First-principles data

* hexagonal SrTiSn₃(112̄0) surface (space group #194), film 6.9 angstroms in thickness: DFT-PBEsol γ_surf 1.03 J m-2
* rhombohedral MgPb₃S₂Se₂(101̄0) surface (space group #166), film 3.6 angstroms in thickness: PET-OMat-S (machine-learned potential) γ_surf 0.36 J m-2
* trigonal ScHfN(112̄0) surface (space group #156), film 4.8 angstroms in thickness: PET-MAD-S 1.6 (machine-learned potential) γ_surf 2.04 J m-2
* BaB6 (space group Pm-3m), (311) surface, 6.4 Å film: PET-OMat-S (machine-learned potential) γ_surf 1.94 J m-2